Q: What does rSCAN give for CdRbSb (P4/nmm) ((001) in-plane biaxial strain of +2.4%, no out-of-plane cell relaxation) (remark: doubtful)?
A: The energy relative to the unstrained structure is 6.453 meV atom⁻¹.